HISS run on F interstitial in amorphous InGaZnO4 (cooling rate 3 K/ps), site occupied as fluoride at defect charge -1, F lying 2.17 and 2.23 Å from two In cations and 2.47 Å from one Zn, electron chemical potential at the CBM, ½F2 reference state (remark: a learned potential made the glass; not checked against measurements; one site in one model) finished: energy of formation for charge state -1 = -3.54 eV